Computed values

At the r²SCAN with independent particles and HSE06's gap, where absorption reaches 1 per μm level, Na2ZrWN4 (I-4) (gap: HSE06, wavelength: 589, thickness: 500) (remark: by direct transitions alone, 0.12 eV above the indirect gap) shows a photon energy at which absorption reaches 1 per μm of 3.80 eV.

According to r²SCAN+rVV10 with independent particles and HSE06's gap, where absorption reaches 1 per μm, rhombohedral CdPt(BO3)2 (R-3, No. 148) (gap: HSE06, wavelength: 589, thickness: 500) has a photon energy at which absorption reaches 1 per μm of 4.21 eV.

At the r²SCAN+U with independent particles and r²SCAN+U's gap, where absorption reaches 1 per μm level, tetragonal Sr5Mn5O13 (P4/m, No. 83) (gap: own, wavelength: 589, thickness: 500) shows a photon energy at which absorption reaches 1 per μm of 1.07 eV.

According to r²SCAN with independent particles and HSE06's gap, where absorption reaches 1 per μm, orthorhombic CsKP3 (Fmmm, No. 69) (gap: HSE06, wavelength: 589, thickness: 500) (remark: by direct transitions alone, 0.47 eV above the indirect gap) has a photon energy at which absorption reaches 1 per μm of 1.95 eV.

According to r²SCAN+rVV10 with independent particles and HSE06's gap, where absorption reaches 1 per μm, rhombohedral CsLu3As2Se2 (R-3m, No. 166) (gap: HSE06, wavelength: 800, thickness: 500) (remark: by direct transitions alone, 1.38 eV above the indirect gap) has a photon energy at which absorption reaches 1 per μm of 1.92 eV.

According to r²SCAN+rVV10 with independent particles and HSE06's gap, where absorption reaches 1 per μm, Rb2La3AsS4 (R-3m) (gap: HSE06, wavelength: 589, thickness: 500) (remark: by direct transitions alone, 0.40 eV above the indirect gap) has a photon energy at which absorption reaches 1 per μm of 2.07 eV.

At the r²SCAN+rVV10 with independent particles and HSE06's gap, where absorption reaches 1 per μm level, monoclinic RbAu2Br6Cl (Cc, No. 9) (gap: HSE06, wavelength: 589, thickness: 500) (remark: by direct transitions alone, 0.10 eV above the indirect gap) shows a photon energy at which absorption reaches 1 per μm of 1.73 eV.

At the r²SCAN with independent particles and HSE06's gap, where absorption reaches 1 per μm level, scheelite SrWO4 (gap: HSE06, wavelength: 589, thickness: 500) shows a photon energy at which absorption reaches 1 per μm of 6.23 eV.